Simulation summary

La2Y2O [P4/mmm] | PBEsol | volume 25.4 Å³ per atom
SnCuZnSiAs4 [No. 82] | r2SCAN | volume 22.6 Å³ per atom